Al$_4$PAs$_3$ (R3m), neutral phosphorus on the arsenic site (site 1 of 3), 32 atoms/cell / r²SCAN / avg. 1NN radial relaxation around the defect (+ outward, − inward): -0.053 angstrom / maximum change in position of a host atom: 0.065 angstrom
simple cubic Po (1 1 1), 11.4 Å thick / HSE (remark: doubtful) / D(E) averaged from about 0.2 eV below to about 0.2 eV above E$_F$: 0.661 states/eV per atom
InTiF$_5$ (0 1 0) (Imm2), 8.9 Å thick / HSE12 (remark: doubtful: it includes the strain energy of another functional's geometry) / surface energy: 0.02 J/m^2
NaYO$_2$ (C2/c), neutral sodium on the yttrium site (site 2 of 2), 32 atoms/cell / SOGGA / total magnetic moment per cell: 1.999 μ_B / maximum local spin moment: 0.228 μ_B
RuCoCu2Al6 (P3m1), neutral Cu vacancy (next to 8 Al and 3 Co), 30-atom cell / HSE / D(E) averaged from about 0.4 eV below to about 0.4 eV above E$_F$: 0.274 states/eV per atom
Ru$_3$PtAl$_4$ (R$\bar{3}$m), neutral aluminum on the ruthenium site (14-fold site), vs. pure elements, 32 atoms/cell / r²SCAN / E$_{form}$: 0.81 eV
ScHfRuCo (P4mm) / GGA-PBEsol / unit cell dimension a: 3.162 angstrom / c: 6.240 angstrom / mass per unit volume: 10.21 g/cm^3 / average nearest-neighbor distance ⟨d$_{NN}$⟩: 2.709 angstrom / shortest nearest-neighbor distance: 2.684 angstrom
TaNbC (P3m1), scandium on the niobium site (site 4 of 5), 20% Sc-doped / r²SCAN / D(E) averaged from about 0.4 eV below to about 0.4 eV above E$_F$: 0.426 states/eV per atom
NbIr3 (Pm-3m) / GGA-PBEsol / D(E) averaged from about 0.4 eV below to about 0.4 eV above E$_F$: 0.427 states/eV per atom
Ag$_6$InGa$_8$ (R$\bar{3}$), neutral indium on the gallium site (10-fold site), 30 atoms/cell / r²SCAN / avg. 1NN radial relaxation around the defect (+ outward, − inward): 0.086 angstrom / maximum change in position of a host atom: 0.208 angstrom
ScAlO3 (P21/m) / r²SCAN+rVV10 / conduction-band effective mass: 2.17 m_0
Pb$_4$Sn$_4$Se$_2$TeS$_5$ (Immm) / GGA-PBEsol / enthalpy of formation: -0.46 eV per atom
tetragonal LiAlSe2(110) slab (I-42d, #122), 10.3 Å thick / DFT-LDA / surface energy: 0.62 J/m^2
Sc$_3$RuGa$_2$Al$_3$ (10$\bar{1}$0) (P$\bar{6}$2m), 5.7 Å thick / HSEsol (remark: doubtful: it includes the strain energy of another functional's geometry) / surface energy: 1.82 J/m^2
CaPtPdGa2 (P4/nmm), (100) surface, 8.2 Å film / PET-OMAD-S (machine-learned potential) / surface energy: 1.04 J/m^2
CaRuP (1 0 0) (P4/nmm), 12.1 Å thick / r²SCAN / surface energy: 1.24 J/m^2
W$_2$NiP$_3$ (1 0 0) (C2/m), 12.1 Å thick / HSE / computed energy gap: 0.00 eV
VW$_2$GeSi$_5$ (0 1 0) (Fmm2), 13.6 Å thick / SG4 / D(E) averaged from about 0.2 eV below to about 0.2 eV above E$_F$: 0.571 states/eV per atom
PtNiS$_4$ (P2/m) / rMS-RPBEl (remark: doubtful: it includes the strain energy of another functional's geometry) / enthalpy of formation: -0.15 eV per atom
BaPdZnAl (R3m), (11-20) surface, 6.5 Å film / HSE / computed energy gap: 0.00 eV
FeCo5Ga2 (I4/mmm), neutral Fe-on-Ga antisite, 32-atom cell / r²SCAN+rVV10 / D(E) averaged from about 0.4 eV below to about 0.4 eV above E$_F$: 0.600 states/eV per atom / spin polarization around the Fermi energy: -49.39 % / total magnetic moment per cell: 47.69 μ_B / maximum local spin moment: 3.071 μ_B
Po$_2$S$_3$O (Pn$\bar{3}$m) / r²SCAN / volume per atom: 21.9 Å^3/atom
Zr$_2$BrCl$_3$I$_4$ (P1) / r²SCAN+D3(BJ) / reciprocal of the direction-averaged inverse hole effective mass: 0.741 m_0 / energy relative to the composition-weighted average of ZrBr$_2$I$_2$ and ZrCl$_2$I$_2$ in their C2/c forms: 0.657 meV/atom
Ni$_2$SiO$_4$ spinel, scandium on the nickel site, on 1 of 16 sublattice sites / PBEsol+DMFT / maximum long-time d-shell magnetic moment in the paramagnetic phase: 1.883 μ_B / largest instantaneous d-shell magnetic moment: 1.916 μ_B